First-principles data

When gaseous TeMe(SH)⁺ (doublet, cation of: methyl(sulfanyl)tellurium) is calculated with ωB97X-D3(BJ), the zero-point energy is 1.274 eV, the lowest harmonic wavenumber is 102 cm-1 and the highest harmonic wavenumber is 3202 cm-1.

When the point defect Mo_Li in ferroelectric LiTaO₃ (space group R3c) (atoms exchanged with reservoirs of the pure elements) is calculated with HSE06 (remark: a hybrid suits this metal reservoir poorly; not checked against measurements), the formation energy with Fermi level at valence band top (charge -1) is 9.06 eV.